First-principles data

nitrogen on the oxygen site with added hydrogen near the interface of a-SiO2 on a-InGaZnO4 (1.3 angstroms inside the SiO2 (amorphous) from interface 1) was studied in HISS (remark: one site in one model; shallow levels aren't counted; the passivant doesn't stay bonded at the defect), where its stable charge with the Fermi level at the VBM of amorphous InGaZnO4 equals 1 e and its stable charge with the Fermi level at the CBM of amorphous InGaZnO4 equals 0.00 e.